{"formula": "Ti2Nb3Co5", "sg": "P4/mmm", "case": "on the lattice of Ti2Nb3Ru5", "xc": "rVV10", "electronic DOS in a window of about ±0.2 eV centered on the Fermi energy [states/eV per atom]": 0.957, "spin polarization near the Fermi level [%]": 40.73, "largest local magnetic moment (spin contribution) [Bohr magnetons]": 1.483}
{"formula": "B11 TiAu", "sg": "P4/nmm", "case": "-1.6% uniaxial strain along [001]", "xc": "r²SCAN-L", "electronic DOS in a window of about ±0.2 eV centered on the Fermi energy [states/eV per atom]": 0.530, "mean magnitude of the group velocity on the Fermi surface [10⁵ m/s]": 3.927, "E(ε) − E(0) [meV/atom]": 1.385, "uniaxial stress (+ tensile, − compressive) [GPa]": -1.621}
{"formula": "Nb-Ru-Ni compound NbRu2Ni", "sg": "P4/mmm", "case": "-3.6% biaxial strain in the (100) plane, other dimensions held", "xc": "OFR2", "electronic DOS in a window of about ±0.2 eV centered on the Fermi energy [states/eV per atom]": 0.764, "mean magnitude of the group velocity on the Fermi surface [10⁵ m/s]": 4.570}
{"formula": "Hf2MnFeIr2Al2", "sg": "P-4m2", "xc": "SCAN+rVV10", "electronic DOS in a window of about ±0.2 eV centered on the Fermi energy [states/eV per atom]": 0.595, "spin polarization near the Fermi level [%]": -5.80, "largest local magnetic moment (spin contribution) [Bohr magnetons]": 3.353}
{"formula": "Ir-Cu-Al compound IrCuAl2", "sg": "Cmme", "case": "-1.6% uniaxial strain along [010]", "xc": "DFT-PBEsol", "electronic DOS in a window of about ±0.2 eV centered on the Fermi energy [states/eV per atom]": 0.086, "E(ε) − E(0) [meV/atom]": 3.248, "uniaxial stress (+ tensile, − compressive) [GPa]": -4.933}
{"formula": "Mg3Ni2PdGa3", "sg": "P-6", "case": "+2% uniaxial strain along [11-20]", "xc": "hybrid DFT (HSE06)", "electronic DOS in a window of about ±0.2 eV centered on the Fermi energy [states/eV per atom]": 0.264}
{"formula": "Co-Ag-Cu compound Co3Ag3Cu", "sg": "Cm", "xc": "DFT (r2SCAN)", "electronic DOS in a window of about ±0.2 eV centered on the Fermi energy [states/eV per atom]": 0.508, "spin polarization near the Fermi level [%]": -50.71, "largest local magnetic moment (spin contribution) [Bohr magnetons]": 2.032}
{"formula": "Mg2Sc2Hf", "sg": "I4/mmm", "case": "on the lattice of Mg2Sc2Ti", "xc": "DFT (r2SCAN)", "electronic DOS in a window of about ±0.2 eV centered on the Fermi energy [states/eV per atom]": 0.716}
{"formula": "In2ZnSiO4", "sg": "C2/m", "case": "+3% biaxial strain in the (001) plane", "xc": "WC", "electronic DOS in a window of about ±0.2 eV centered on the Fermi energy [states/eV per atom]": 0.045}
{"formula": "Nb2Ru5Al", "sg": "Pmmm", "case": "on the lattice of Nb2Ru5Co", "xc": "DFT (r2SCAN)", "electronic DOS in a window of about ±0.2 eV centered on the Fermi energy [states/eV per atom]": 0.884}
{"formula": "Fe-Co-Pd compound Fe5Co2Pd", "sg": "I-4m2", "case": "+1.5% biaxial strain in the (001) plane", "xc": "r²SCAN-L", "electronic DOS in a window of about ±0.2 eV centered on the Fermi energy [states/eV per atom]": 0.818, "spin polarization near the Fermi level [%]": -69.41, "largest local magnetic moment (spin contribution) [Bohr magnetons]": 2.772}
{"formula": "Ti (titanium)", "sg": "Im-3m", "xc": "rev-vdW-DF2", "electronic DOS in a window of about ±0.2 eV centered on the Fermi energy [states/eV per atom]": 2.199, "mean magnitude of the group velocity on the Fermi surface [10⁵ m/s]": 3.075}
{"formula": "strontium hafnium iridium oxide Sr2HfIrO6", "sg": "C2/m", "case": "at 10 GPa", "xc": "vdW-DF2", "electronic DOS in a window of about ±0.2 eV centered on the Fermi energy [states/eV per atom]": 0.471, "spin polarization near the Fermi level [%]": -61.56, "largest local magnetic moment (spin contribution) [Bohr magnetons]": 0.589}
{"formula": "Li-Sc-Ir compound LiSc4Ir2", "sg": "R-3m", "xc": "WC", "electronic DOS in a window of about ±0.2 eV centered on the Fermi energy [states/eV per atom]": 0.882}
{"formula": "scandium oxide Sc3O", "sg": "P63/mcm", "xc": "DFT (r2SCAN)", "electronic DOS in a window of about ±0.2 eV centered on the Fermi energy [states/eV per atom]": 0.906, "G_VRH [GPa]": 55.06, "Hill Young's modulus EH [GPa]": 136.2, "elastic stiffness constant C11 [GPa]": 153.0, "elastic stiffness constant C12 [GPa]": 64.10, "elastic stiffness constant C13 [GPa]": 36.10}
{"formula": "Cu-Ir compound CuIr7", "sg": "Fm-3m", "case": "-3% biaxial strain in the (001) plane, other dimensions held", "xc": "r²SCAN+SOC", "remark": "doubtful: the average over energy may be far from the value at the Fermi level itself, and can even change the other way", "electronic DOS in a window of about ±0.2 eV centered on the Fermi energy [states/eV per atom]": 1.051}
{"formula": "cesium platinum fluoride CsPtF6", "sg": "R-3m", "xc": "WC", "electronic DOS in a window of about ±0.2 eV centered on the Fermi energy [states/eV per atom]": 1.584}
{"formula": "Zn-Ni compound ZnNi5", "sg": "P6/mmm", "xc": "DFT (r2SCAN)", "electronic DOS in a window of about ±0.2 eV centered on the Fermi energy [states/eV per atom]": 0.975, "spin polarization near the Fermi level [%]": -67.04, "largest local magnetic moment (spin contribution) [Bohr magnetons]": 0.712, "energy difference ΔE with respect to the Cmmm phase [meV/atom]": 247.6}
{"formula": "titanium tantalum carbide Ti4TaC5", "sg": "I4/m", "xc": "hybrid DFT (HSE06)", "electronic DOS in a window of about ±0.2 eV centered on the Fermi energy [states/eV per atom]": 0.153}
{"formula": "indium gallium phosphide In3GaP4", "sg": "R-3m", "xc": "DFT (r2SCAN)", "remark": "doubtful", "electronic DOS in a window of about ±0.2 eV centered on the Fermi energy [states/eV per atom]": 0.464}
{"formula": "hafnium bismuth nitride Hf5Bi2N3", "sg": "R-3m", "xc": "DFT-PBEsol", "electronic DOS in a window of about ±0.2 eV centered on the Fermi energy [states/eV per atom]": 0.533}
{"formula": "Zr4C2AsO", "sg": "R-3m", "xc": "DFT (r2SCAN)", "electronic DOS in a window of about ±0.2 eV centered on the Fermi energy [states/eV per atom]": 0.355}
{"formula": "TiNi2Al", "sg": "Fm-3m", "xc": "LAK", "electronic DOS in a window of about ±0.2 eV centered on the Fermi energy [states/eV per atom]": 0.831, "mean magnitude of the group velocity on the Fermi surface [10⁵ m/s]": 3.115}
{"formula": "Ag-Cu-Zn compound AgCuZn4", "sg": "C2/m", "case": "-4.5% biaxial strain in the (100) plane, other dimensions held", "xc": "r²SCAN+D3(BJ)", "electronic DOS in a window of about ±0.2 eV centered on the Fermi energy [states/eV per atom]": 0.185, "average in-plane stress (tensile positive) [GPa]": -15.19}